| formula | system | method | remark | result |
|---|---|---|---|---|
| otherwise H-covered 4H-SiC(0001) | reaction CH3Cl(g) → CH3* + Cl* (dissociative adsorption) at two neighbouring top atoms (bare Si and bare Si), 0.98 nm² cell | RPBE//r2SCAN+rVV10 | not checked against measurements; its electronic state is in doubt | adsorption energy before reaction (negative if bound) 0.24 eV; overall reaction energy, from the separated reactants to the product -3.84 eV |
| β-Si3N4(0001) with 6.0 NH2 and 6.0 NH per nm² | reaction N-H* + Hf(NEt2)4 → N-Hf(NEt2)3* + HNEt2 (first ligand exchange), 1.50 nm² cell | rev-vdW-DF2//r2SCAN+rVV10 | not checked against measurements | adsorption energy before reaction (negative if bound) -0.80 eV; energy of reaction between isolated reactants and isolated products -0.39 eV; reaction energy at the most stable site found, from separated reactants to separated products -0.45 eV; reaction energy from separated reactants to adsorbed products, before desorption 0.27 eV |
| alpha-cristobalite SiO2 (101) surface, single silanol coverage 4.9 /nm² | reaction O-HfI3* + NH3 → O-HfI2(NH2)* + HI (co-reactant's ligand exchange; following O-H* + HfI4 → O-HfI3* + HI; the grafted Hf is bonded to one O and one OH of the surface), 1.63 nm² surface cell | HSE06-D3(BJ)//r2SCAN+rVV10 | not checked against measurements | adsorption energy before reaction (negative if bound) -1.20 eV; energy of reaction between isolated reactants and isolated products 0.94 eV; reaction energy at the most stable site found, from separated reactants to separated products 0.78 eV; reaction energy from separated reactants to adsorbed products, before desorption 0.31 eV; E_des (product) 0.64 eV |
| stepped Si(001)-2x1:H surface, SB steps, no rebonding at the edge | reaction SnCl4(g) + H* → SnCl3* + HCl(g) (exchange with a surface group; the two bonds swap partners) at a surface Si atom at a step's edge, 4.73 nm² surface cell | r2SCAN+rVV10 | not checked against measurements | adsorption energy before reaction (negative if bound) -0.37 eV; energy of reaction between isolated reactants and isolated products 0.03 eV; reaction energy from separated reactants to adsorbed products, before desorption -0.25 eV; E_des (product) 0.27 eV |
| H-terminated Si(001)-(2×1) | reaction SiHCl3(g) + H* → SiHCl2* + HCl(g) (exchange with a surface group; the two bonds swap partners) at a surface Ge atom next to Ge, 2.36 nm² surface cell | rev-vdW-DF2//r2SCAN+rVV10 | not checked against measurements | adsorption energy before reaction (negative if bound) -0.30 eV; energy of reaction between isolated reactants and isolated products 0.38 eV; reaction energy from separated reactants to adsorbed products, before desorption 0.24 eV; E_des (product) 0.13 eV |
| bare GaAs(110) surface | reaction Hf(NMe2)4 → Hf(NMe2)3* + NMe2* (dissociative adsorption), 1.35 nm² surface cell | HSE06-D3(BJ)//r2SCAN+rVV10 | not checked against measurements | adsorption energy before reaction (negative if bound) -2.27 eV; overall reaction energy, from the separated reactants to the product -1.53 eV; energy change from the separated reactants to the product, at the best site located -1.99 eV |
| hydroxylated α-Al2O3(0001), with 15.3 bridging OH per nm² | reaction O-AlMe2* + H2O → O-AlMe(OH)* + CH4 (co-reactant's ligand exchange; following O-H* + AlMe3 → O-AlMe2* + CH4; the grafted Al is bonded to one O and one OH of the surface), 1.37 nm² cell | RPBE//r2SCAN+rVV10 | not checked against measurements | adsorption energy before reaction (negative if bound) -0.27 eV; energy of reaction between isolated reactants and isolated products -1.53 eV; reaction energy at the most stable site found, from separated reactants to separated products -1.72 eV; reaction energy from separated reactants to adsorbed products, before desorption -1.38 eV; E_des (product) -0.15 eV |
| bare β-Ga2O3(010) | ligand transfer O* + Hacac → O-H* + acac*, which hands acac to a top Ga atom (originally bonded to 3 O), 1.37 nm² cell | ωB97M-V//r2SCAN+rVV10 | not checked against measurements; the surface is metastable, as it has a lower form | adsorption energy before reaction (negative if bound) -2.01 eV; reaction energy ΔE_r from the isolated reactants to the product -3.40 eV |
| H/Ge(100)-(2×1) with H-Ge-Ge-H dimers | etch step (*Ge)2(*GeH)GeF + H2O(g) → (*Ge)(*GeH)GeF(OH) + *GeH (H2O breaking the Ge-Ge back bond), 1.28 nm² surface cell | HSE06-D3(BJ)//r2SCAN+rVV10 | not checked against measurements | reactant adsorption energy (negative if bound) -0.41 eV; energy of the product state with respect to the non-interacting reactants 0.48 eV |
| Cl-terminated Si0.75Ge0.25(001)-(2×1) at the in-plane lattice parameter of Si (−1.0% strain) | reaction SiH4(g) + Cl* → H* + SiH3Cl(g) (exchange with a surface group; the two bonds swap partners) at a surface Si atom, 2.36 nm² surface cell | ωB97M-V//r2SCAN+rVV10 with a CCSD(T) cluster correction | not checked against measurements; one random arrangement of the alloy | adsorption energy before reaction (negative if bound) -0.15 eV; energy of reaction between isolated reactants and isolated products -0.03 eV; reaction energy from separated reactants to adsorbed products, before desorption -0.12 eV |
| amorphous InGaZnO4 with 6.9 OH per nm² | reaction O-SnMe(NMe2)2* + H2O → O-SnMe(NMe2)(OH)* + HNMe2 (co-reactant's ligand exchange; following O-H* + SnMe(NMe2)3 → O-SnMe(NMe2)2* + HNMe2; the grafted Sn is bonded to two O of the surface), 1.16 nm² cell | RPBE//r2SCAN+rVV10 | not checked against measurements; one patch of a glass that a learned potential made | adsorption energy before reaction (negative if bound) -0.39 eV; energy of reaction between isolated reactants and isolated products -0.64 eV; reaction energy at the most stable site found, from separated reactants to separated products -0.22 eV; reaction energy from separated reactants to adsorbed products, before desorption -0.51 eV; E_des (product) -0.12 eV |
| fluorinated (111)-oriented slab of bixbyite In2O3 with 3.4 × 10¹⁴ fluorine atoms per cm² | ligand transfer F* + SiHCl(CH3)2 → H* + SiFCl(CH3)2, which hands H to a top In atom (originally bonded to 3 O and 3 F), 1.78 nm² surface cell | rev-vdW-DF2//r2SCAN+rVV10 | not checked against measurements | adsorption energy before reaction (negative if bound) -0.38 eV; E_rxn, isolated reactants to isolated products 0.08 eV; reaction energy from the separated reactants to the adsorbed products, before desorption -0.42 eV; reaction energy of the product desorption step 0.50 eV |
| H-terminated AlN(0001) apart from the reaction site | reaction GaH(g) + NH2* → NH(GaH2)* (insertion in a surface bond) at a surface Al atom, H coverage of 3/4 monolayer, adjacent Al-H group, surface supercell of 1.00 nm² | r2SCAN+rVV10 | not checked against measurements; the surface rearranged as it relaxed | adsorption energy before reaction (negative if bound) -2.82 eV; overall reaction energy, from the separated reactants to the product -2.29 eV |